First-principles data

At the r²SCAN+rVV10 level, nickel incorporated on the silicon sublattice in wurtzstannite Cu2ZnSiSe4 (1 in every 4 substituted) (remark: doubtful: the moment doesn't fit the electron count, so bands are partly filled on this k-mesh) shows a cell spin magnetic moment of 2.178 μ_B and a maximum local spin moment of 1.254 μ_B.

According to LDA, zirconium incorporated on the calcium sublattice in brownmillerite Ca2Al2O5 (1 in every 8 substituted) has a cell spin magnetic moment of 1.925 μ_B and a maximum local spin moment of 0.597 μ_B.